Computed values

r2SCAN+rVV10 run on ScInTe2 in P-3m1 finished: volume = 31 Å³/atom
DFT (r2SCAN) run on ThPt2P2 in #129 finished: volume = 18 Å³/atom
hybrid DFT (HSE06) run on Na2GeN2 in I-42d finished: volume = 13 Å³/atom
rev-vdW-DF2 run on BiAsSe3 in #160 finished: volume = 26 Å³/atom